Simulation summary

1. C in a void on the film side of the a-Ti0.50Si0.50/Si interface (wide sample 8, site 1, coordinated by 1 Ti and 1 Si): r2SCAN (VASP, relaxed) segregation energy from the bulk -0.651 eV, shift of the electron barrier 0.00224 eV, volume added by the dopant 4.06 Å³